Calculated properties

At the r2SCAN level, CaMn4Ga8 [I4/mmm] shows a shear modulus μ of 46.5 GPa, an elastic modulus (E) of 114 GPa, a Poisson's ratio ν of 0.23, a density of 6.44 g/cm3, a bulk modulus (K) of 68.8 GPa and an A_U of 0.06.

According to r2SCAN, CuP4O11 [P-1, no. 2] has a shear modulus μ of 28.8 GPa, an elastic modulus (E) of 67.4 GPa, a Poisson's ratio ν of 0.17, a density of 3.06 g/cm3, a bulk modulus (K) of 32.9 GPa and an A_U of 0.86.